Calculated properties

Task: estimate the rev-vdW-DF2 result for the reaction MoNCl4* → MoNCl3* + Cl* on Mo/N-terminated β-Mo2N(001) (remark: this method missed its lab check).
Answer: forward barrier E$_{a}$,fwd, referenced to the adsorbed reactant 0.63 eV

Task: estimate the RPBE//rev-vdW-DF2 result for the reaction CoH(PF3)4(g) + Al(CH3)3(g) → CoAl(s) + 4 PF3(g) + C2H6(g) + CH4(g) (remark: this method missed its lab check, putting depositions too far uphill).
Answer: ΔE$_{el}$ for the reaction -0.97 eV, Gibbs free energy change at 200 °C for gaseous reactants and products each at 1 bar -3.64 eV, Gibbs free energy change at 300 °C for gaseous reactants and products each at 1 bar -4.17 eV and Gibbs free energy change at 400 °C for gaseous reactants and products each at 1 bar -4.69 eV

Q: What does CCSD(T)//ωB97X-D3(BJ) give for electron-impact cracking of InH$_{2}$F gas to InHF⁺ + H + 2e⁻ (remark: not checked against measurements)?
A: The 0 K thermochemical threshold energy is 10.63 eV.

Task: estimate the transition-state theory on optB88-vdW//r2SCAN+rVV10 result for tetrakis(dimethylamido)hafnium adsorbed on a full inhibitor layer of butylphosphonic acid (bound by BuPO3H2 + OH* → PC4H10O3* + H2O; 4.7 per nm²) on OH-terminated amorphous Ta$_{2}$O$_{5}$ (4.7 OH nm⁻²) (A = 1.27 nm², P = 10 Pa) (remark: not checked against measurements; one patch of a glass that a learned potential made; the slab has a lower form; with estimated vibrations).
Answer: log10 of the equilibrium fractional coverage by the intact molecule at 250 °C, ignoring reactions -6.6

Task: estimate the r2SCAN+rVV10//rev-vdW-DF2 result for the bond scission of adsorbed CH$_{3}$N(C)CH$_{2}$ that gives CH$_{3}$N(C)CH* and H* on rhodium (111) (remark: not checked against measurements; the slab's lower magnetic state isn't used).
Answer: reaction energy E$_{rxn}$, non-interacting separate adsorbates 0.16 eV

Task: estimate the PBEsol on HSE06 geometries result for C on Al's site next to N on O's site in alpha-Al2O3 [R-3c] (charge -1, spin 1/2, about C1 symmetry, nucleus: Al with 6 O at 1.75 to 2.13 Å, 3.12 Å from the atom with the most spin) (remark: this charge is never the stable one; the isotropic part lacks core polarization).
Answer: isotropic component of the aluminum-27 hyperfine interaction 26.5 MHz and b(²⁷Al) = (A$_{∥}$ − A$_{iso}$)/2 1.59 MHz

Q: What does HSE06-D3(BJ)//r2SCAN+rVV10 give for the reaction toluidine → C7H8N* + H* (by N-H scission, opening one of the surface's Si-N bonds; toluidine = p-toluidine) on amorphous Si$_{3}$N$_{4}$, surface groups: 4.3 NH$_{2}$/nm² + 4.3 NH/nm² (1.16 nm² supercell) (remark: not checked against measurements; its edge-sharing tetrahedra may be unusually reactive; one patch of a glass that a learned potential made; the slab has a lower form)?
A: The ΔE$_{r}$ for forming the adsorbed products from the non-interacting reactants is -1.33 eV.

Q: What does r2SCAN+rVV10 give for Si(110):H, one H on each top Si atom, after substituting Br for 0.8 H per nm² (1.25 nm² surface cell) (remark: this method missed its lab check on level shifts)?
A: The E$_{HOMO}$ of the slab's top half (vs. vacuum level) is -5.00 eV and the E$_{LUMO}$ − E$_{vac}$ for the upper half of the slab is -3.76 eV.

Q: What does DFT-HSE06 give for a Pt$_{Ga}$ center in beta-Ga$_{2}$O$_{3}$ (lowest-energy configuration for each charge state) (remark: the supercell may bias an open shell's anisotropy; not checked against measurements)?
A: The strain derivative of the formation energy in charge state 0 under tensile biaxial strain in the (001) plane is -108 meV/% and the dE_f/dε (uniaxial stress ∥ [100], tensile ε > 0, q = 0) is 1 meV/%.

Q: What does binary-encounter-Bethe (BEB) theory on Hartree-Fock orbitals with an ωB97M-V threshold give for gaseous AsF2Cl (name: chlorodifluoroarsine) (remark: not checked against measurements)?
A: The electron-impact TICS at 100 eV is 7.48 Å², the electron-impact TICS at 200 eV is 6.32 Å², the electron-impact TICS at 500 eV is 3.91 Å² and the electron-impact TICS at 1000 eV is 2.42 Å².

Task: estimate the DFT (LDA) result for anatase TiO2 with 2 In for Ti and 1 W for Ti in 8 formula units (lowest arrangement found, stress-free) (remark: the same calculation in r2SCAN+rVV10 missed its lab check; these methods wrongly put other TiO2 phases below rutile).
Answer: total energy referenced to the rutile polymorph 18.2 meV per formula unit

Q: What does rev-vdW-DF2//r2SCAN+rVV10 give for the reaction 1/2 H2(g) → H(surface) on initially bare Cu(110), after adsorbing 11.2 H per nm² (0.72 nm² cell) (remark: r2SCAN+rVV10 missed its lab check)?
A: The avg. reaction energy, zero to current coverage is -0.17 eV and the mean energy change of the reaction on going from 8.4 nm⁻² to this coverage is -0.20 eV.